V2MoO8(010) on TiO2(110) [P42/mnm] | r2SCAN+rVV10 with HSE06 band edges | valence band offset Ev(film) − Ev(substrate) -0.0265 eV | conduction band offset Ec(film) − Ec(substrate) -1.45 eV